PET-OMat-S (machine-learned potential) run on hexagonal RhCo (space group No. 187) finished: isotropic shear modulus μ (Hill approximation) = 107.5 GPa, E_Hill = 256.8 GPa, c11 = 298.3 GPa, c12 = 62.93 GPa, c13 = 55.99 GPa, c33 = 312.1 GPa
EAM (force field) run on orthorhombic FeWCoNi (space group No. 67) (remark: doubtful: it relaxed to a cell whose proportions differ from the given one's by over 8%) finished: isotropic shear modulus μ (Hill approximation) = 47.28 GPa, E_Hill = 130.8 GPa, maximum zone-centre phonon frequency ω_max of the modelled cell = 305.7 cm^-1
PET-OMAD-S (machine-learned potential) run on AuIn2Sn2 (space group Fmm2) (remark: doubtful) finished: isotropic shear modulus μ (Hill approximation) = 7.52 GPa, E_Hill = 21.57 GPa, Poisson's ratio ν_H in the Hill approximation = 0.433, longitudinal wave velocity of the polycrystalline aggregate = 2.624 km/s, transverse sound velocity v_t of the polycrystalline aggregate = 0.901 km/s, elastic Debye temperature θ_D = 106.0 K
SevenNet-l3i5 (machine-learned potential) run on tetragonal FeCu3 (space group No. 123) finished: isotropic shear modulus μ (Hill approximation) = 46.83 GPa, E_Hill = 129.6 GPa, c11 = 291.2 GPa, c12 = 113.8 GPa, c13 = 153.5 GPa, c33 = 247.3 GPa
PET-OMat-S (machine-learned potential) run on monoclinic Mg2Hg2Se2TeS (space group No. 6) finished: isotropic shear modulus μ (Hill approximation) = 14.31 GPa, E_Hill = 38.51 GPa, maximum zone-centre phonon frequency ω_max of the modelled cell = 285.2 cm^-1
PET-OMat-S (machine-learned potential) run on cubic ordered AlAs0.75P0.25 (space group No. 221) finished: isotropic shear modulus μ (Hill approximation) = 43.16 GPa, E_Hill = 110.7 GPa, maximum zone-centre phonon frequency ω_max of the modelled cell = 235.9 cm^-1, ΔE_mix vs. Fm-3m AlAs and Fm-3m AlP = 13.45 meV atom⁻¹, Poisson's ratio ν_H in the Hill approximation = 0.282, longitudinal wave velocity of the polycrystalline aggregate = 5.832 km/s
MACE-MPA-0 (machine-learned potential) run on orthorhombic CdMg2HgSTe3 (space group No. 25) finished: isotropic shear modulus μ (Hill approximation) = 13.94 GPa, E_Hill = 37.09 GPa, maximum zone-centre phonon frequency ω_max of the modelled cell = 306.6 cm^-1, ΔE_mix vs. Pmm2 CdHg3STe3 and Pmm2 CdMg3STe3 = 17.29 meV atom⁻¹, Poisson's ratio ν_H in the Hill approximation = 0.331, longitudinal wave velocity of the polycrystalline aggregate = 3.366 km/s
PET-MAD-S 1.6 (machine-learned potential) run on orthorhombic ZrPtGe2 (space group No. 31) finished: isotropic shear modulus μ (Hill approximation) = 33.22 GPa, E_Hill = 90.60 GPa, Poisson's ratio ν_H in the Hill approximation = 0.364, longitudinal wave velocity of the polycrystalline aggregate = 3.947 km/s, transverse sound velocity v_t of the polycrystalline aggregate = 1.826 km/s, elastic Debye temperature θ_D = 233.8 K